Computed values

fluorinated (10-10)-oriented wurtzite ZnO, fluorine areal density 11.9×10¹⁴ cm⁻², ligand transfer F* + TiBr4 → Br* + TiFBr3, which hands Br to a top Zn atom (originally bonded to 4 F and 1 O), 1.34 nm² supercell by r2SCAN+rVV10 (remark: the surface is metastable, as it has a lower form) => q_Bader(Zn, reacting atom) at the TS 1.36 e, q_Bader(F, reacting atom) at the TS -0.74 e, q_Bader(Ti, reacting atom) at the TS 1.99 e, q_Bader(Br, reacting atom) at the TS -0.53 e